1. CdZn2Te3 in Imm2: DD-RSH-CAM with spin-orbit coupling computed smallest vertical gap relative to the band gap E<sub>g</sub>, both from DD-RSH-CAM 0.00 eV